{"compound": "hydroxylated (-111) surface of monoclinic HfO2 with 2.3 terminal and 2.3 bridging OH groups per nm²", "system": "Hf atom (bonded to 10 C and 2 Cl, and to O of the surface) of intact adsorbed HfCp2Cl2, coverage 0.76 per nm²", "method": "r2SCAN ΔSCF on r2SCAN+rVV10 geometries", "remark": "its lab check passed, but had no case like this; its calibration, in a metal, may not carry over; less sure for a transition metal in a compound", "Hf 4f7/2 BE (vs. E_vac of the adsorbate-free surface, one-point calibration to experiment) [eV]": 21.64}